DFT (r2SCAN) predicts that a Pb$_\text{Si}$ center in Ag$_2$O$_4$SiZn (Pc) (1 in every 4 substituted) has a lattice constant a of 5.514 Å, a lattice constant b of 5.579 Å, a lattice constant c of 8.884 Å, a mean distance from the doped site to its 4 nearest neighbours of 2.076 Å and a change in volume per atom of 4.423 %.